First-principles data

Q: What does DFT (r2SCAN) give for Mn3Ir5P (P4/nmm)?
A: The formation energy is -0.4 eV per atom.

Task: estimate the r2SCAN+rVV10 result for CsInP2 (C2221).
Answer: formation energy -0.5 eV per atom